DFT results

We ran r2SCAN meta-GGA on an O atom (bonded to 1 In and 2 Ga; to 1 In and 1 Ga without the defect; 2.56 Å from the defect) at an O vacancy (charge 0; the missing O was bonded to 4 Ga; nearest metals Ga at 1.5 Å, Ga at 2.0 Å, Ga at 2.3 Å, Ga at 2.4 Å and Ga at 3.3 Å) in amorphous indium gallium oxide with an atomic In:Ga ratio of 1:5 (remark: not checked against measurements; a learned potential made the glass; with the core hole its sign may differ) and found that its O 1s BE shift (initial state only) vs. mean O BE of the defect-free film is -0.22 eV and its initial-state O 1s core-level binding energy shift relative to the same atom in the defect-free structure is 0.23 eV.